First-principles data

Formula & Space group & Theory & Result \\
\hline
Hf5S4 & I4/m & PET-OMat-S (machine-learned potential) & elastic constant C44 66.02 GPa; Poisson's ratio (Hill average) 0.271; longitudinal speed of sound in a polycrystal 4.254 km/s; transverse speed of sound in a polycrystal 2.383 km/s; elastic Debye temperature 293.8 K \\
CaFr$_4$P$_2$ & R$\bar{3}$m & PET-MAD-S 1.6 (machine-learned potential) & volume 50.1 Å³/atom \\